Calculated properties

Crystal  Case  Method  Remark  Result
wurtzite AlN with Sr on 8.33% of the cation sites and Hf on 8.33% of the cation sites  stress-free, one quasi-random Al40Sr4Hf4N48 cell, single domain  r2SCAN  not checked against measurements  piezoelectric stress coefficient e33 1.43 C m⁻²; piezoelectric stress coefficient e31 -0.56 C m⁻²; piezoelectric stress coefficient e15 -0.36 C m⁻²; e31,f -1.09 C m⁻²
a free-standing (010) film of 6 cation layers cut from monoclinic (P21/c) HfO2  with 1 × (O replaced by 2 F) on each face per 26 Å² cell  r2SCAN+rVV10  not checked against measurements  surface stress f along the 5.09 Å cell axis (f > 0 for tension) 0.70 N/m; surface stress τ transverse to the 5.09 Å unit-cell edge (τ > 0 tensile) 1.16 N/m; unsigned shear surface stress along the cell's 5.09 Å side 1.81 N/m